First-principles data

* ordinary Si-O bond in the near-interface region of a-SiO2 on a-InGaZnO4, model 2, 2.1 Å into the amorphous SiO2 from interface 1, total charge 0, reaction: Si-O + HF → Si-F + H-O: HISS (remark: one path at one site in one model; may include a change elsewhere in the stack; not checked against measurements) relative energy of the initial state (zero: separated neutral site and HF gas molecule) 0.03 eV, transition-state energy, E_TS, with the bare neutral site and HF in the gas phase as the energy zero 2.00 eV, final-state energy on the reaction path, measured from the unreacted neutral site and isolated HF 1.17 eV